Task: estimate the r²SCAN result for Zr$_{3}$NbC$_{4}$ (space group Cmmm).
Answer: reflectance at 450 nm 41 %, reflectance at 550 nm 41 %, reflectance at 633 nm 40 % and reflectance at 650 nm 39 %